First-principles data

ZnAl2 (space group P-3m1), -1% biaxial strain in the (0001) plane by r²SCAN (remark: doubtful: the k-mesh, or the interpolation on it, may be too coarse; without LO-TO splitting) -> top optical phonon 289 cm⁻¹
ordered AlAs0.5Sb0.5 (space group R3m) by DFT-LDA (remark: without LO-TO splitting) -> top optical phonon 363 cm⁻¹
PdRu (space group P4/mmm) by r²SCAN (remark: without LO-TO splitting) -> top optical phonon 206 cm⁻¹
Sb2SeTe2, sheet, +4.8% biaxial strain in its plane by PET-MAD-S 1.6 (machine-learned potential) (remark: without LO-TO splitting) -> top optical phonon 178 cm⁻¹